Q: What does PBEsol on HSE06 geometries give for Pd on Zn's site in wurtzite ZnO (P63mc) (charge 0, spin 1, about Cs symmetry, nucleus: Zn with 4 O at 1.97 to 1.98 Å, 3.2 Å from the atom with the most spin) (remark: the isotropic part lacks core polarization)?
A: The isotropic ⁶⁷Zn hyperfine coupling a is -2.06 MHz and the axial ⁶⁷Zn hyperfine coupling b (A∥ = a + 2b) is -0.29 MHz.

Q: What does PBEsol on HSE06 geometries give for Zn at the Si position in 3C-SiC (3C polytype, charge 0, spin 1, about C3v symmetry, nucleus: Zn with 4 C at 1.96 to 2.09 Å, part of the defect, 2.08 Å from the atom with the most spin) (remark: the isotropic part lacks core polarization)?
A: The isotropic ⁶⁷Zn hyperfine coupling a is -15.3 MHz and the axial ⁶⁷Zn hyperfine coupling b (A∥ = a + 2b) is -4.98 MHz.